{"compound": "amorphous InGaZnO4 (cooled at 3 K/ps)", "system": "O atom (of a hydroxyl; neighbours Zn at 2.13 Å (which has 5 O), In at 2.21 Å (5 O), In at 2.49 Å (6 O); H at 0.970 Å; 0.97 Å from the defect) at interstitial H (charge +1; as a hydroxyl; nearest metals Zn at 2.4 Å, Zn at 2.5 Å, In at 2.6 Å, In at 2.8 Å and Ga at 3.3 Å)", "method": "r²SCAN with half a core hole", "remark": "such values missed their lab check; a learned potential made the glass", "shift in the O K-edge absorption threshold with respect to the same atom without the defect [eV]": 2.15, "O K-edge absorption centroid shift relative to the same atom without the defect [eV]": 1.27}